Computed values

DFT (r2SCAN) predicts that Si substituting for Co at the coincidence interface of B20 CoSi(001) with bcc Ta(110) (area per antisite 1.15 nm², commensurate at 6:15 surface cells, twist angle of 1°, in-plane strains of 2.7% and -3.2% in Ta) (remark: not checked against measurements; an idealized interface, with no sites tried inside the Ta; the host has moments that may be an artifact; the interface was relaxed in a higher electronic state) has a segregation energy at the most stable site, relative to a substitutional site in bulk CoSi (negative = favorable segregation) of -2.36 eV.
DFT (r2SCAN) predicts that Cl-for-Co substitution at the B20 CoSi(001)//O-terminated α-quartz SiO2(0001) coincidence interface (substituting for Co 0.2 Å from the interface plane, towards the SiO2, one solute atom per 1.54 nm², matched at 8:7 surface cells, rotated by 0°, SiO2 strained by 2.9% and 1.8%) (remark: not checked against measurements; an idealized interface, with no sites tried inside the SiO2; the partner has distorted; the host has moments that may be an artifact; the interface was relaxed in a higher electronic state; the solute relaxes over 1 Å off that site) has a segregation energy relative to a substitutional site in bulk CoSi (negative = favorable segregation) of -6.86 eV.
DFT (r2SCAN) predicts that Cl substituting for Co at the coincidence interface of B20 CoSi(001) with Ta-terminated WC-type TaN(0001) (solute on an Co site 0.6 Å from the interface, one per 1.54 nm², 8:21 cell match, 0° rotation, TaN strain -0.5% and -1.5%) (remark: not checked against measurements; an idealized interface, with no sites tried inside the TaN; the host has moments that may be an artifact; the interface was relaxed in a higher electronic state; the solute relaxes over 1 Å off that site) has a segregation energy relative to a substitutional site in bulk CoSi (negative = favorable segregation) of -2.95 eV.
DFT (PBEsol) gives B_Si substitutional defect at the coincidence-site interface of B20-type CoSi(001) and Ti-terminated TiN(111) (areal solute density 1/1.15 nm⁻², commensurate 6:15 surface cells, θ = 0°, ε(TiN) = 1.5%, -2.4%) (remark: not checked against measurements; an idealized interface, with no sites tried inside the TiN; the interface was relaxed in a higher electronic state) a segregation energy at the most stable site, relative to a substitutional site in bulk CoSi (negative = favorable segregation) of -1.14 eV.
RPBE predicts that S substituting for Co at the coincidence interface of B20 CoSi(001) with Ru(0001) (0.96 nm² of interface per solute atom, supercell with 5:15 surface cells, rotation angle 11.6°, in-plane strains in Ru of 2.5% and -1.4%) (remark: not checked against measurements; an idealized interface, with no sites tried inside the Ru; the interface was relaxed in a higher electronic state; the solute relaxes over 1 Å off that site) has a segregation energy at the most stable site, relative to a substitutional site in bulk CoSi (negative = favorable segregation) of -3.32 eV.